r²SCAN on r²SCAN+rVV10 geometries run on bare W(110), surface W atom (bonded to 10 W, and to B and 2 Cl of the adsorbate; 0.2 Å above the adsorbate-free surface's top heavy atom) beside reacted BCl3 (split into BCl (on W) and 2 × Cl (on W)), coverage 0.88 per nm² (remark: other products may be lower) finished: atoms-in-molecules (AIM) charge on W in the ground state = 0.43 e, W Bader charge (core-hole state, incl. hole charge) = -0.12 e
one-shot HSE06 on r²SCAN+rVV10 orbitals and geometries run on freestanding Hf0.5Zr0.5O2 membrane with (101) faces and 6 cation layers, derived from the tetragonal P42/nmc polymorph, indexed on a 3.6 × 3.6 × 5.2 Å cell, Hf and Zr in alternate planes, bare, doped with 1 La for Hf and 1 interstitial H per 45 Å² cell, dopants in the middle layers (remark: not checked against measurements; the doped film is only metastable) finished: dissolution energy of hexagonal La2O3 together with H2O (displaced host cations form monoclinic HfO2) = 0.175 eV per La
r2SCAN run on TiN [Fm-3m], in uniaxial strain normal to (111), lateral lattice held finished: small-strain longitudinal modulus = 542 GPa
ωB97M-V//ωB97X-D3(BJ) run on gaseous ZrOF, name: fluorooxozirconium finished: Zr 5s contribution to the orbital from which the electron is removed in vertical ionisation = 61 %, Zr 4d contribution to the orbital from which the electron is removed in vertical ionisation = 28 %, portion of the vertically ionised orbital falling outside the shells occupied in the free atoms = 9 %, rms radius of the hole orbital for vertical ionization = 1.9 Å
HSE06 ΔSCF on r²SCAN+rVV10 geometries run on InGaZnO4 (amorphous, 6.9 surface OH per nm²), Si atom (in Cl5Si2; bonded to 3 Cl and Si) of the adsorbed product of the step O-H* + Si2Cl6 → O-Si(SiCl3)Cl2* + HCl (SiCl3 = trichlorosilyl), adsorption density 0.86 nm⁻² (remark: not checked against measurements; one small patch, and a learned potential made the glass; the surface is metastable, as it has a lower form; the product may have lower forms) finished: BE(Si 2p3/2) − BE(Si 2p3/2, Si bonded to 3 Cl and Si in Si2Cl6 gas) = -1.23 eV
r²SCAN+rVV10 on rescaled r²SCAN geometries run on MoN [Pnma, #62], H in an interstitial position, p(H2) = 1 bar, compound formation neglected (remark: not checked against measurements; the defect's cell may have distorted, which slightly raises its energy) finished: base-10 logarithm of the solid solubility of hydrogen at 100 °C in atoms per matrix atom = -30.4, base-10 logarithm of the solid solubility of hydrogen at 400 °C in atoms per matrix atom = -18.5, base-10 logarithm of the solid solubility of hydrogen at 800 °C in atoms per matrix atom = -12.9
ωB97M-V/C-PCM//B3LYP-D4 with no outer waters run on the aqueous equilibrium [RuF(H2O)5]²⁺ + F⁻ ⇌ [RuF2(H2O)4]⁺ + H2O (remark: the same calculation in ωB97M-V/SMD missed its lab check) finished: log K for binding at 25 °C = 23.2
r²SCAN ΔSCF on r²SCAN+rVV10 geometries run on dried a-SiO2 slab with a free OH coverage of 1.4 nm⁻² and strained Si exposed at the surface, O atom (in C2H3O2; bonded to C) of reacted acetic acid (split into C2H3O2 (on Si) and H (on O)), adsorption density 0.69 nm⁻² (remark: its lab check passed, but had no case like this; one small patch, and a learned potential made the glass; the surface is metastable, as it has a lower form; other products may be lower) finished: O 1s binding energy (referenced to the vacuum level of the adsorbate-free surface, calibrated to one measured line) = 538.14 eV, O 1s core-level shift with respect to the substrate line = -0.02 eV, initial-state contribution to the substrate-referenced oxygen 1s binding-energy shift = -0.16 eV, final-state contribution to the O 1s core-level shift relative to the substrate peak = 0.14 eV
HSE06 run on 3C-CSi [F-43m, #216], Fe-for-Si substitution, energetically preferred configuration in each charge state (remark: the spin is unsure; not checked against measurements) finished: lowest principal value of the elastic dipole tensor for q = +1, EF = E_VBM (positive = expansive) = -0.2 eV, second-largest principal value of the elastic dipole tensor Pij at q = +1 with the Fermi level at the valence band edge (positive sign for expansion) = -0.2 eV, P_max(q = +1, EF = E_VBM), largest eigenvalue of the elastic dipole tensor (positive = expansion) = 1.5 eV
optB88-vdW//rev-vdW-DF2 run on SiHBr2/Mo(111) (remark: the same calculation in rev-vdW-DF2 missed its lab check; some starts fell apart, so it may be short-lived) finished: E_form (ref. HBr(g), SiH4(g), H2(g)) = -4.14 eV
r²SCAN+rVV10 run on Sn(NMe2)4 adsorbed on Ru(0001), with a full layer of H in fcc hollows, coverage 0.99 per nm², intact (remark: at best metastable, as a reacted form is lower in r2SCAN+rVV10) finished: surface deformation energy = 0.02 eV, adsorbate distortion energy = 0.39 eV, adsorbate-surface interaction energy relative to the deformed fragments = -1.41 eV, dispersion component of the adsorption energy from the nonlocal correlation functional = -1.01 eV
PBEsol run on O interstitial in a TiN(001)-electroded amorphous HfO2 stack with 5.2 extra O atoms per nm² of area, interface #2, 1.8 Å from the electrode's outermost atomic layer, 8.6×10¹³/cm² (remark: one site in one model; the defect moves or rebonds away from this site) finished: defect-to-electrode electron transfer (Bader charge analysis) = -0.86, Bader charge of the O atom = -1.16 e